Simulation summary

formula, symmetry, case, method, remark, specific surface energy [J/m²]
Ga3Sb3Zr10, P-62m, (10-12)-oriented surface, r2SCAN, -, 1.59
Ca2CuPt, P2_1/m, (1 0 0)-oriented surface, r2SCAN, -, 0.55
NaPH2 (sodium dihydrogen phosphide), C2/c, (1 0 0)-oriented surface, r2SCAN+rVV10, -, 0.21
GeIn2MgN4, I-42m, (1 1 2)-oriented surface, r2SCAN, may be polar, 2.14
Pt3Si, Pnma, (0 3 1)-oriented surface, PBEsol, -, 1.78
Ga4Rh2Sc5, Pbam, (2 1 0)-oriented surface, r2SCAN, -, 1.56
Bi2Ce3S, P-3m1, (10-11)-oriented surface, r2SCAN, -, 0.81
AgFeS2, I-42d, (101) surface, r2SCAN, -, 0.87
ordered BaHf0.125Ti0.875O3, I4mm, (2 1 1)-oriented surface, r2SCAN, may be polar, 1.34
RaSe3Ta, P6_3/mmc, (10-10)-oriented surface, r2SCAN+rVV10, -, 0.41
PdY3, Pnma, (0 3 1)-oriented surface, r2SCAN, -, 1.07
OScTi, P3m1, (01-11)-oriented surface, r2SCAN, -, 1.28
C3TaTi5, C2/m, (2 0 -1)-oriented surface, r2SCAN, -, 2.60
CaLa8O24Sc7, P-1, (0 2 1)-oriented surface, PBEsol, -, 1.06
Co5Fe4, I4/mmm, (3 0 1)-oriented surface, r2SCAN, -, 2.60
NbRu2Ti, Fm-3m, (2 1 1)-oriented surface, r2SCAN+rVV10, -, 2.79
Ge4IrLa2Ni3, P4mm, "(2 0 1)-oriented surface, non-spin-polarized", r2SCAN, -, 1.35
Cu2Hf, P6/mmm, (11-20)-oriented surface, r2SCAN, -, 2.18
Fe3GeZr2, P6_3/mmc, (10-12)-oriented surface, r2SCAN, -, 2.22
In7AlSe20, Cm, (001) surface, r2SCAN+rVV10, -, 0.25
AlCuHg2Te4, Pmn2_1, (2 3 0)-oriented surface, r2SCAN, -, 0.20
Ti4ZnGe7, I-4m2, (118) surface, r2SCAN, -, 1.29
MoSi2Th, Pnma, (0 1 1)-oriented surface, r2SCAN+rVV10, -, 1.97
O48Pb15VZr16, P1, (1 1 1)-oriented surface, r2SCAN, -, 0.85
C4FeK2O4, Fddd, "(0 0 1)-oriented surface, non-spin-polarized", r2SCAN, -, 0.14
Ta5Nb5Mo2, C2/m, (30-1) surface, r2SCAN, -, 2.49
Ca7MgO16, P1, (1 0 0)-oriented surface, r2SCAN, -, 0.55
C6H5N3, Pna21, (120) surface, r2SCAN, -, 0.08
antiperovskite BiCa3N, Pm-3m, (2 1 0)-oriented surface, r2SCAN+rVV10, -, 1.20
Cl4MnTl2, P2_1/m, (1 1 -1)-oriented surface, r2SCAN+rVV10, -, 0.25
Hf2IrN2, I4/mmm, (1 1 0)-oriented surface, PBEsol, -, 1.75
Ag5Li2Mg2, I4/mmm, (1 0 7)-oriented surface, r2SCAN, -, 0.87